Computed values

Calculations on MgNi2Ga in P4/mmm with DFT-r2SCAN yield a heat of formation of -0.28 eV per atom.

With HISS, we obtain for Ba$_{4}$GePb$_{2}$SiZn$_{4}$ in Imm2, No. 44 a calculated energy band gap of 0.00 eV.

With DFT-HSE06, we obtain for MoPt in P$\bar{6}$m2, No. 187 a calculated energy band gap of 0.00 eV.

With DFT-r2SCAN, we obtain for Al$_{4}$As$_{7}$Ga$_{3}$ in R3m, No. 160 a calculated minimum direct band gap of 1.471 eV.

Calculations on AsPdY in F$\bar{4}$3m, No. 216 with DFT-r2SCAN yield a heat of formation of -1.23 eV per atom.

With DFT-PBEsol, we obtain for AuNiO$_{2}$ in P6$_{3}$/mmc, No. 194 (on the lattice of AuRhO2) a magnetic moment of 0.23 μB/atom.

Calculations on C40 Ge$_{2}$Ta (at 10 GPa) with DFT-r2SCAN yield a wavenumber of the lowest-lying optical phonon at the Brillouin zone centre (negative if imaginary) of 84.66 1/cm.

With PET-MAD-S 1.6 (machine-learned potential), we obtain for Pb$_{5}$SrTe$_{6}$ in C2/m, No. 12 a volume per atom of 35.5 Å^3/atom.